Computed values

crystal & space group & case & theory & average outward displacement of the defect's nearest neighbors [Å] & largest atomic shift in the host crystal [Å] \\
\hline
Ta5Nb3C2N2 & #156 & neutral nitrogen vacancy (V(N)) (next to 6 Ta), 48-atom cell & DFT-r2SCAN & -0.007 & 0.013 \\
Pd6Au2Ag & C2/m & neutral Au vacancy, 36-atom cell & DFT-r2SCAN & -0.053 & 0.099 \\